Computed values

BaRuSbO6 (P312) / DFT-r2SCAN / Ba phonon band center: 91 1/cm / Ru phonon band center: 265 1/cm / Sb phonon band center: 225 1/cm / O phonon band center: 443 1/cm
BaV10O15 (Cmce) / r²SCAN+U / Ba phonon band center: 83 1/cm / V phonon band center: 288 1/cm / O phonon band center: 451 1/cm
BaSb (barium antimonide) (P-62m) / r²SCAN+rVV10 / Ba phonon band center: 82 1/cm / Sb phonon band center: 92 1/cm
BiFe2InO6 (bismuth iron indium oxide) (R3) / r²SCAN+U / Bi phonon band center: 101 1/cm / Fe phonon band center: 246 1/cm / In phonon band center: 161 1/cm / O phonon band center: 395 1/cm
Sc2O2S (P-3m1) / DFT-r2SCAN / Sc phonon band center: 263 1/cm / O phonon band center: 436 1/cm / S phonon band center: 250 1/cm
CaYSe2F (P4/nmm) / DFT-r2SCAN / Ca phonon band center: 175 1/cm / Y phonon band center: 145 1/cm / Se phonon band center: 127 1/cm / F phonon band center: 256 1/cm
CeHf7O16 (cerium hafnium oxide) (P-1) / DFT-r2SCAN / Ce phonon band center: 183 1/cm / Hf phonon band center: 164 1/cm / O phonon band center: 449 1/cm
Bi2FeTiO6 (P1) / r²SCAN+U / Bi phonon band center: 95 1/cm / Fe phonon band center: 199 1/cm / Ti phonon band center: 312 1/cm / O phonon band center: 377 1/cm
BiCuNiS3 (P212121) / DFT-r2SCAN / Bi phonon band center: 75 1/cm / Cu phonon band center: 127 1/cm / Ni phonon band center: 199 1/cm / S phonon band center: 270 1/cm
Sr3ZnNiO6 (strontium zinc nickel oxide) (R-3c) / r²SCAN+U / Sr phonon band center: 154 1/cm / Zn phonon band center: 162 1/cm / Ni phonon band center: 356 1/cm / O phonon band center: 396 1/cm
NaNdS2 (R-3m) / DFT-r2SCAN / Na phonon band center: 141 1/cm / Nd phonon band center: 111 1/cm / S phonon band center: 213 1/cm
Sc2TeO6 (P321) / DFT-r2SCAN / Sc phonon band center: 273 1/cm / Te phonon band center: 261 1/cm / O phonon band center: 461 1/cm
OsTe2 (Pnnm) / DFT-r2SCAN / Os phonon band center: 150 1/cm / Te phonon band center: 161 1/cm
CuIn2AsTe2 (I-4m2) / r²SCAN+rVV10 / Cu phonon band center: 125 1/cm / In phonon band center: 118 1/cm / As phonon band center: 169 1/cm / Te phonon band center: 117 1/cm
double perovskite NaGdMgWO6 / DFT-r2SCAN / Na phonon band center: 184 1/cm / Gd phonon band center: 134 1/cm / Mg phonon band center: 331 1/cm / W phonon band center: 197 1/cm / O phonon band center: 446 1/cm
ludwigite-type Ni5SnO4(BO3)2 (Pnma) / r²SCAN+U / Ni phonon band center: 226 1/cm / Sn phonon band center: 215 1/cm / B phonon band center: 889 1/cm / O phonon band center: 498 1/cm
GeSb2Se4 (R3m) / r²SCAN+rVV10 / ⟨ωph⟩: 111 1/cm / θD (from mean phonon frequency): 212 K / largest phonon band gap: 0 1/cm / zero-point energy: 20.6 meV atom⁻¹ / specific heat capacity at constant volume cV (T = 298 K): 0.269 J g⁻¹ K⁻¹
RbMoO(PO4)Cl (P4/nmm) / r²SCAN+U / Rb phonon band center: 72 1/cm / Mo phonon band center: 247 1/cm / P phonon band center: 643 1/cm / O phonon band center: 490 1/cm / Cl phonon band center: 161 1/cm
BaNiO2 (barium nickel oxide) (Cmcm) / r²SCAN+U / Ba phonon band center: 95 1/cm / Ni phonon band center: 281 1/cm / O phonon band center: 413 1/cm
AgTaTeO6 (P-31c) / DFT-r2SCAN / Ag phonon band center: 72 1/cm / Ta phonon band center: 159 1/cm / Te phonon band center: 244 1/cm / O phonon band center: 459 1/cm
CdIn2SnAs4 (cadmium indium tin arsenide) (I-42m) / r²SCAN+rVV10 / ⟨ωph⟩: 145 1/cm / θD (from mean phonon frequency): 277 K / largest phonon band gap: 14 1/cm / zero-point energy: 26.9 meV atom⁻¹ / specific heat capacity at constant volume cV (T = 298 K): 0.250 J g⁻¹ K⁻¹
CaCu5-type LaCu5 (P6/mmm) / DFT-r2SCAN / La phonon band center: 97 1/cm / Cu phonon band center: 146 1/cm
BaSrAuAs (barium strontium gold arsenide) (F-43m) / r²SCAN+rVV10 / Ba phonon band center: 86 1/cm / Sr phonon band center: 94 1/cm / Au phonon band center: 47 1/cm / As phonon band center: 111 1/cm
AgSe2O5 (C2/c) / r²SCAN+rVV10 / Ag phonon band center: 136 1/cm / Se phonon band center: 246 1/cm / O phonon band center: 417 1/cm